First-principles data

WC predicts that ordered W0.5Mo0.5Te2 (space group Pmma, No. 51) (remark: doubtful) has a conduction-band effective mass of 0.45 m₀.
PBEsol predicts that the (100) surface of B2Te5 (space group I4/m, No. 87) (3.8 Å slab) (remark: doubtful: the cell's symmetry or starting geometry may have kept it from a lower structure) has a surface energy σ of 0.4 J/m2.